DFT results

amorphous indium gallium zinc oxide with an atomic ratio of In:Ga:Zn = 2:1:1, metal with a share of the trapped electrons at an O vacancy (charge 0) by HSE06 ΔSCF on r2SCAN geometries (remark: not checked against measurements; a learned potential made the glass; some sites may ionize in a larger cell) -> Ga 2p binding energy minus its mean value in the defect-free film (averaged over 21 Ga sites) -0.30 eV, ΔE_B(Ga 2p) relative to the Ga average in the defect-free film (minimum of 21 Ga sites) -0.81 eV, Ga 2p core-level binding energy shift relative to the Ga average in the defect-free film (maximum over 21 sites where the atom is Ga) 0.12 eV, Ga 2p ΔBE spread (1σ over the 21 selected sites that are Ga) 0.25 eV, avg. ΔBE(Ga 2p) (18 sites bonded to 3 O, vs. mean Ga BE of the defect-free film) -0.33 eV, avg. ΔBE(Ga 2p) (3 sites bonded to 4 O, vs. mean Ga BE of the defect-free film) -0.11 eV
clean Cu₂O(111) surface, Cl atom (in C3H7Cl2Si; bonded to Si) of reacted Si(nPr)Cl3 (split into C3H7Cl2Si (on Cu and O) and Cl (on Cu)), at a coverage of 0.81/nm² by r2SCAN ΔSCF on r2SCAN+rVV10 geometries (remark: not checked against measurements; another termination may be more stable; the surface is metastable, as it has a lower form; includes a rearrangement of the slab; other products may be lower) -> Cl 2p3/2 CLS vs. Cl bonded to Si in gas-phase Si(nPr)Cl₃ -0.82 eV, initial-state part of the Cl 2p3/2 shift (relative to Cl bonded to Si in gaseous Si(nPr)Cl3) 0.67 eV, final-state (screening) part of the Cl 2p3/2 shift (relative to Cl bonded to Si in gaseous Si(nPr)Cl3) -1.49 eV